DFT-PBEsol predicts that ZnY₂GeN₄ (space group Fmm2) has a V/N of 14.5 Å^3/atom.